First-principles data

At the GGA-PBEsol level, the ledge along [011] on the (100) surface terminated by the Al layer of NiAl (nickel monoaluminide) (Pm-3m, cubic) (unreconstructed, one layer high, from the vicinal (2 -1 1) surface with terraces 4.0 Å wide, third lowest-energy edge termination in PBEsol at midway chemical potentials, whose least coordinated atom is Al with 4 neighbours, with 1 more Al atom per period than the crystal and its terraces would have, for the Al atom with 11 neighbours within 2.98 Å) shows a displacement Δz from the ideal bulk site along the outward normal of the vicinal surface of 0.02 angstrom and an average bond length change relative to bulk of -0.5 %. At the GGA-PBEsol level, the close-packed A-step edge (square microfacet) on the (111) face of NiSi2 (nickel disilicide) (CaF2 structure, single-trilayer step on unreconstructed (335) vicinal, complete Si/Ni/Si terraces of width 12.1 Å, next-to-lowest-energy PBEsol edge termination at the center of the chemical potential window, 5-coordinate Si as its least coordinated site, 1 additional Si per edge repeat compared with bulk plus terraces, evaluated at the 7-coordinate Si (bonds counted up to 2.80 Å)) shows a displacement Δz from the ideal bulk site along the outward normal of the vicinal surface of 0.00 angstrom and an average bond length change relative to bulk of -1.2 %. According to GGA-PBEsol, a kink in the A-type step on the (111) surface of Cu (copper) (Fm-3m, cubic) (unreconstructed kinked (9 7 13) surface with 8.5 Å terraces and a kink every 6.3 Å, mean over Cu sites with CN = 9 (r_cut = 3.03 Å)) has a displacement Δz from the ideal bulk site along the outward normal of the vicinal surface of -0.02 angstrom, an average bond length change relative to bulk of -0.7 % and an occupied d-band center relative to the Fermi level of -2.59 eV. At the GGA-PBEsol level, the ledge along [011] on the (100) surface terminated by the Al layer of RuAl (ruthenium monoaluminide) (Pm-3m, cubic) (unreconstructed, one layer high, from the vicinal (5 -1 1) surface with terraces 10.5 Å wide, third lowest-energy edge termination in PBEsol at midway chemical potentials, whose least coordinated atom is Al with 7 neighbours, with 1 fewer Al atom per period than the crystal and its terraces would have, for the Al atom with 7 neighbours within 3.09 Å) shows a displacement Δz from the ideal bulk site along the outward normal of the vicinal surface of -0.14 angstrom and an average bond length change relative to bulk of -3.1 %. At the GGA-PBEsol level, the B step (close-packed, with a triangular microfacet) on the (111) surface of Al3Sc (L12 structure, unreconstructed, one layer high, from the vicinal (221) surface with terraces 8.3 Å wide, lowest-energy edge termination in PBEsol at midway chemical potentials, whose least coordinated atom is Sc with 7 neighbours, with 0.33 more Sc atoms per period than the crystal and its terraces would have, for the Sc atom with 9 neighbours within 3.46 Å) shows a displacement Δz from the ideal bulk site along the outward normal of the vicinal surface of 0.01 angstrom, an average bond length change relative to bulk of -0.2 % and an occupied d-band center relative to the Fermi level of -1.45 eV. At the GGA-PBEsol level, the step edge parallel to [1-11] between (110) terraces of Mo (molybdenum) (Im-3m, cubic) (vicinal (6 5 -1), 14.1 Å terraces, step height 1 ML, no reconstruction, avg. over Mo sites with CN = 10 for r_cut = 3.25 Å) shows a displacement Δz from the ideal bulk site along the outward normal of the vicinal surface of -0.09 angstrom, an average bond length change relative to bulk of -1.3 % and an occupied d-band center relative to the Fermi level of -2.35 eV. At the GGA-PBEsol level, the close-packed B-type step (triangular microfacet) on the (111) surface of CoSi2 (cobalt disilicide) (CaF₂ structure, non-reconstructed, from vicinal (221) with monolayer steps separated by 10.8 Å terraces, complete Si–Co–Si sandwich on top, step-edge termination with the third lowest PBEsol energy midway between the Si-rich and Co-rich limits, fewest neighbors on Co (4), 1 fewer Si per edge repeat than bulk and terraces account for, evaluated for the Co having 7 neighbors out to 2.76 Å) shows a displacement Δz from the ideal bulk site along the outward normal of the vicinal surface of 0.04 angstrom, an average bond length change relative to bulk of -0.5 % and an occupied d-band center relative to the Fermi level of -2.23 eV. According to GGA-PBEsol, the step along [-12-10] on the (10-10) surface of Ru (P63/mmc) (unreconstructed, terrace ending in a close pair of planes, one layer high, from the vicinal (20-21) surface with terraces 8.5 Å wide, lowest-energy edge termination in PBEsol, whose least coordinated atom is Ru with 8 neighbours, for the Ru atom with 10 neighbours within 3.15 Å) has a displacement Δz from the ideal bulk site along the outward normal of the vicinal surface of -0.02 angstrom, an average bond length change relative to bulk of -0.5 % and an occupied d-band center relative to the Fermi level of -2.98 eV.